Simulation summary

[HSE06+D3(BJ)] Ge3S4Se2 [C2/m, no. 12]: computed band gap = 0.7 eV
[HISS] Cu2S3Sn [Imm2, no. 44], biaxially strained by -2% in the (001) plane (remark: doubtful): computed band gap = 1.2 eV
[HISS+SOC] CdS2Sn [Pmc21, no. 26], keeping the PbSnS2 lattice: computed band gap = 0.0 eV
[DFT-LDA] AsGa: computed band gap = 0.5 eV; vs experiment: band gap 1.43 eV (sphalerite, at Γ)
[DFT-LDA] ordered In0.4Ga0.6P0.4As0.6 [Imm2, no. 44], biaxially strained by -2% in the (001) plane: computed band gap = 0.2 eV
[HISS+SOC] In4PAs2Sb [Pmm2]: computed band gap = 0.5 eV
[rMS-RPBEl] Br6PdTl2 [Fm-3m, no. 225]: computed band gap = 1.1 eV
[HSE] NaAgSe [Cmme], on the lattice of NaAgS: computed band gap = 2.9 eV
[HISS] Ba2Ga3Si [P6/mmm], -3% biaxial strain in the (11-20) plane: computed band gap = 0.0 eV
[HSE] Ni3Sn4 [C2/m, no. 12], sheared by +3.6% between the [010] and [100] axes: computed band gap = 0.0 eV; vs experiment: unstrained Ni3Sn4 (C2/m): band gap 0 eV (metallic, no gap)
[AM05+U] GeSY [P4/nmm, no. 129]: computed band gap = 0.0 eV
[HISS+SOC] NbCdI4 [C2/m]: computed band gap = 0.0 eV
[GGA-PBEsol] Ag2PtCu2Al3 [Cmm2], on the lattice of Ir2PtCu2Al3: computed band gap = 0.0 eV
[HSE] At2BaCdH2O2 [Cm, no. 8]: computed band gap = 2.8 eV
[N12] Rh2PtAl [P4/mmm]: computed band gap = 0.0 eV
[GLLB-SC] GeSiO4 [P2/c]: computed band gap = 5.8 eV
[PBE0] CsMgAuSeS [C2/m]: computed band gap = 3.8 eV
[r2SCAN+D3(BJ)] Cs2SnCl5I [I4mm]: computed band gap = 2.0 eV
[r²SCAN] ordered MoS0.5SeTe0.5 [Pm, no. 6], biaxially strained by +2% in the (001) plane: computed band gap = 0.8 eV
[MN12-SX] AlNbO4 [C2/c]: computed band gap = 4.8 eV
[r²SCAN] Al2TaW [Cmmm, no. 65], keeping the TiTaAl2 lattice: computed band gap = 0.0 eV
[GFN1-xTB (tight binding)] Si [P21/m, no. 11], pressurized to 4 GPa: computed band gap = 0.3 eV; vs experiment: Si (phase not stated) at ambient pressure: band gap 1.12 eV (near room temperature)
[HSE12s] NiRh2 [Immm, no. 71]: computed band gap = 0.0 eV
[HISS+SOC] WAl4 [I4/m]: computed band gap = 0.0 eV